DFT results

| formula | space group | case | theory | remark | result |
|---|---|---|---|---|---|
| (10-14) NiCl2 | - | top Ni atom (originally bonded to 5 Cl) carrying 1 C2H5 (the surface has 1 Cl fewer), 1.44 nm^2 surface supercell | r2SCAN+rVV10 | another spin state is close in energy | Bader partial charge on the nickel atom 0.99 e; Q_Bader(ligands, total) -0.35 e; outward relaxation of the Ni atom 0.05 angstrom; shortest Ni-surface bond distance, d_min 2.35 angstrom; Nb(Ni–surface), remaining 4 |
| zinc-blende AlAs | F-43m | nickel interstitial | DFT-r2SCAN | - | net atomic charge of Ni from Bader analysis, defect charge state +1 -0.10 e; net atomic charge of Ni from Bader analysis, defect charge state 0 -0.39 e |